With r2SCAN+rVV10, we obtain for a (121)-oriented Ba2Bi3 surface (space group #71) a surface energy of 0.50 J m⁻².
With r2SCAN+rVV10, we obtain for a (100)-oriented Li2ZnSnSe4 surface (space group #82) a surface energy of 0.67 J m⁻².
With DFT (r2SCAN), we obtain for a (01-12)-oriented FeCo4Ga surface (space group #156) a surface energy of 2.13 J m⁻².
Calculations on a (100)-oriented BaCu2Sn2 surface (space group #12) with r2SCAN+rVV10 yield a surface energy of 0.84 J m⁻².
Calculations on the (100) surface of Ga4SnSb2Se (space group I-4) with r2SCAN+rVV10 yield a surface energy of 0.72 J m⁻².
With r2SCAN+rVV10, we obtain for a (133)-oriented Nb8Fe surface (space group #69) a surface energy of 2.52 J m⁻².
With r2SCAN+U, we obtain for a (010)-oriented Na4Ni3Sb2O10 surface (space group #12) a surface energy of 1.03 J m⁻².
With DFT (r2SCAN), we obtain for a (130)-oriented Ba5Nb2O10 surface (space group #36) a surface energy of 0.74 J m⁻².